Computed values

Task: estimate the rev-vdW-DF2 result for SiH3SiHSiH3 on EtCp-precovered (1.9 nm⁻²) Ni/Si-terminated NiSi(111) (A = 1.54 nm²).
Answer: nearest-neighbour distance from adsorbate Si to surface Si 2.37 Å, longest Si-H bond length in the adsorbate 1.51 Å and maximum Si–Si bond distance in the adsorbate 2.36 Å

Task: estimate the rev-vdW-DF2 result for SiH2I adsorbed on Si-terminated tetragonal MoSi2(112) precovered with 6.5 Br per nm² (1.24 nm² cell) (remark: the surface itself rearranges; the layer has a lower arrangement that the search missed).
Answer: nearest-neighbour distance from adsorbate Si to surface Si 2.41 Å, longest Si-H bond length in the adsorbate 1.49 Å and r(Si–I) within the adsorbate 2.48 Å

Q: What does rev-vdW-DF2 give for SiH3 adsorbed on Si-terminated PtSi(011) (axes b < a < c) precovered with 4.4 PF3 per nm² (A = 1.58 nm²) (remark: the layer rearranges into a lower form than its reference; an adsorbed state may be short-lived; the search may have missed a lower arrangement of the layer)?
A: The nearest-neighbour distance from adsorbate Si to surface Si is 2.38 Å and the longest Si-H bond length in the adsorbate is 1.50 Å.